orthorhombic SrCaAgSi$_3$ (No. 69) | r2SCAN meta-GGA | permittivity at 633 nm (ε1) 13 | permittivity at 633 nm (ε2) 11
hexagonal Ba$_3$Sr$_3$In$_2$Ga (No. 189) | r2SCAN meta-GGA | magnetisation 0.061 T | spin polarisation at Fermi level -53 %